According to PBEsol on r²SCAN+rVV10 geometries, a shorted capacitor of polar (Pca21) Hf0.5Zr0.5O2 (111) between Ru(0001) electrodes (6 cation planes thick, ordered alloy, hcp Ru strained to fit the film, abrupt single-domain model, polarization counted from cubic fluorite, with 1/2 O added and 1/2 H added for each outermost cation at its top interface, at the top electrode) (remark: the same calculation in r2SCAN+rVV10 missed its lab check; includes any change in the interface's bonding) has a change in the electron barrier on polarization switching (pointing away from the electrode minus toward it) of -0.27 eV. According to r²SCAN+rVV10, a (001)-oriented ferroelectric BaTiO3 film (P4mm) sandwiched between short-circuited iridium-terminated IrAl(001) electrodes (17 cation planes thick, ending in TiO2, CsCl-type IrAl strained to fit the film, abrupt single-domain model) (remark: this method missed its lab check; the electrode is strained by up to 6.2%; carriers spilled into the film in r2SCAN+rVV10, so barriers and fields reflect a pinned band edge, not the interface; includes any change in the interface's bonding) has a change in the electron barrier on polarization switching (pointing away from the electrode minus toward it) of 0.53 eV, a change in the electron barrier on polarization switching (pointing away from the electrode minus toward it, scaled to a thick film) of 0.69 eV and an effective screening length of 0.089 Å. According to spin-polarized r²SCAN+rVV10 on geometries relaxed without spin, a shorted MIM capacitor with a wurtzite Al0.67Sc0.33N(0001) dielectric and Pt(111) electrodes (10 cation planes thick, ordered alloy with zigzag chains of the rarer cation, fcc Pt strained to fit the film, abrupt single-domain model) (remark: the same calculation in r2SCAN+rVV10 missed its lab check; includes any change in the interface's bonding) has a change in the electron barrier on polarization switching (pointing away from the electrode minus toward it) of -0.32 eV. At the spin-polarized r²SCAN+rVV10 on geometries relaxed without spin level, a tetragonal P4mm PbTiO3(001) ferroelectric capacitor with Rh(001) electrodes under short-circuit boundary conditions (17 cation planes thick, ending in TiO2, fcc Rh strained to fit the film, abrupt single-domain model) (remark: the same calculation in r2SCAN+rVV10 missed its lab check; carriers spilled into the film in r2SCAN+rVV10, so barriers and fields reflect a pinned band edge, not the interface; includes any change in the interface's bonding) shows a change in the electron barrier on polarization switching (pointing away from the electrode minus toward it) of 1.03 eV. According to TASK on r²SCAN+rVV10 geometries, a shorted MIM capacitor with a wurtzite AlN(0001) dielectric and Pt(111) electrodes (10 cation planes thick, fcc Pt strained to fit the film, abrupt single-domain model) (remark: the same calculation in r2SCAN+rVV10 missed its lab check; an electrode reconstructed; includes any change in the interface's bonding) has a change in the electron barrier on polarization switching (pointing away from the electrode minus toward it) of -0.06 eV. At the PBEsol with a finer k-mesh on r²SCAN+rVV10 geometries level, the Mo/o-Hf0.5Zr0.5O2/Mo stack in short circuit ((001)-oriented Pca2_1 film, (110)-oriented metal) (8 cation planes thick, ordered alloy, bcc Mo strained to fit the film, abrupt single-domain model, polarization counted from cubic fluorite, with 1/2 O removed for each outermost cation at its top interface, at the bottom electrode) (remark: the same calculation in r2SCAN+rVV10 missed its lab check; includes any change in the interface's bonding) shows a change in the electron barrier on polarization switching (pointing away from the electrode minus toward it) of 0.14 eV. According to PBEsol on r²SCAN+rVV10 geometries, a shorted MIM capacitor with a wurtzite AlN(0001) dielectric and Mo(110) electrodes (12 cation planes thick, bcc Mo strained to fit the film, abrupt single-domain model) (remark: the same calculation in r2SCAN+rVV10 missed its lab check; includes any change in the interface's bonding) has a change in the electron barrier on polarization switching (pointing away from the electrode minus toward it) of -0.59 eV. At the PBEsol with a finer k-mesh on r²SCAN+rVV10 geometries level, a shorted capacitor of tetragonal (P4mm) KNbO3 (001) between Rh(001) electrodes (17 cation planes thick, ending in KO, fcc Rh strained to fit the film, abrupt single-domain model) (remark: the same calculation in r2SCAN+rVV10 missed its lab check; a band edge is near the Fermi level in r2SCAN+rVV10, so carriers may spill into the film; includes any change in the interface's bonding) shows a change in the electron barrier on polarization switching (pointing away from the electrode minus toward it) of 0.56 eV. According to PBEsol on r²SCAN+rVV10 geometries, a short-circuited MoSi2(110)/wurtzite GaN(0001)/MoSi2(110) capacitor (8 cation planes thick, tetragonal MoSi2 strained to fit the film, single domain) (remark: the same calculation in r2SCAN+rVV10 missed its lab check; the electrode is strained by up to 5.8%; an electrode reconstructed; an interface reacted; includes any change in the interface's bonding) has a change in the electron barrier on polarization switching (pointing away from the electrode minus toward it) of -0.58 eV. According to TASK on r²SCAN+rVV10 geometries, a shorted capacitor of polar (Pca21) Hf0.5Zr0.5O2 (001) between NbN(001) electrodes (8 cation planes thick, ordered alloy, rock-salt NbN strained to fit the film, abrupt single-domain model, polarization counted from cubic fluorite) (remark: the same calculation in r2SCAN+rVV10 missed its lab check; the electrode is strained by up to 6.6%; includes any change in the interface's bonding) has a change in the electron barrier on polarization switching (pointing away from the electrode minus toward it) of 0.89 eV. At the PBEsol on r²SCAN+rVV10 geometries level, a shorted capacitor of wurtzite AlN (0001) between Ni-ended NiAl(001) electrodes (8 cation planes thick, CsCl-type NiAl strained to fit the film, abrupt single-domain model) (remark: the same calculation in r2SCAN+rVV10 missed its lab check; the electrode is strained by up to 6.0%; includes any change in the interface's bonding) shows a change in the electron barrier on polarization switching (pointing away from the electrode minus toward it) of 0.56 eV. According to r²SCAN+rVV10, a P4mm PbTiO3(001) ferroelectric capacitor with SrO-terminated SrNbO3(001) top and bottom electrodes in short circuit (17 cation planes thick, ending in TiO2, cubic perovskite SrNbO3 strained to fit the film, abrupt single-domain model) (remark: this method missed its lab check; sensitive to the k-mesh; carriers spilled into the film in r2SCAN+rVV10, so barriers and fields reflect a pinned band edge, not the interface; includes any change in the interface's bonding) has a change in the electron barrier on polarization switching (pointing away from the electrode minus toward it) of 0.51 eV, a change in the electron barrier on polarization switching (pointing away from the electrode minus toward it, scaled to a thick film) of 0.62 eV and an effective screening length of 0.030 Å. At the r²SCAN+rVV10 level, a tetragonal P4mm PbZr0.5Ti0.5O3(001) ferroelectric capacitor with Pt(001) electrodes under short-circuit boundary conditions (17 cation planes thick, ending in PbO, ordered alloy, fcc Pt strained to fit the film, abrupt single-domain model) (remark: this method missed its lab check; includes any change in the interface's bonding) shows a change in the electron barrier on polarization switching (pointing away from the electrode minus toward it) of 0.47 eV, a change in the electron barrier on polarization switching (pointing away from the electrode minus toward it, scaled to a thick film) of 0.49 eV and an effective screening length of 0.025 Å. According to PBEsol on r²SCAN+rVV10 geometries, a short-circuited TiN(001)/wurtzite Al0.67Sc0.33N(0001)/TiN(001) capacitor (8 cation planes thick, ordered alloy with zigzag chains of the rarer cation, rock-salt TiN strained to fit the film, abrupt single-domain model) (remark: the same calculation in r2SCAN+rVV10 missed its lab check; the electrode is strained by up to 5.6%; a band edge is near the Fermi level in r2SCAN+rVV10, so carriers may spill into the film; includes any change in the interface's bonding) has a change in the electron barrier on polarization switching (pointing away from the electrode minus toward it) of 0.93 eV. At the LDA on r²SCAN+rVV10 geometries level, a hexagonal wurtzite ZnO(0001) slab between the O-terminated (101) surfaces of two RuO2 electrodes shorted together (8 cation planes thick, rutile RuO2 strained to fit the film, abrupt single-domain model) (remark: the same calculation in r2SCAN+rVV10 missed its lab check; carriers spilled into the film in r2SCAN+rVV10, so barriers and fields reflect a pinned band edge, not the interface; includes any change in the interface's bonding) shows a change in the electron barrier on polarization switching (pointing away from the electrode minus toward it) of 1.08 eV. At the TASK on r²SCAN+rVV10 geometries level, a shorted capacitor of tetragonal (P4mm) PbTiO3 (001) between SrO-ended SrRuO3(001) electrodes (17 cation planes thick, ending in TiO2, at -2% biaxial strain, cubic perovskite SrRuO3 strained to fit the film, abrupt single-domain model) (remark: the same calculation in r2SCAN+rVV10 missed its lab check; sensitive to spin; carriers spilled into the film in r2SCAN+rVV10, so barriers and fields reflect a pinned band edge, not the interface; includes any change in the interface's bonding) shows a change in the electron barrier on polarization switching (pointing away from the electrode minus toward it) of 2.63 eV.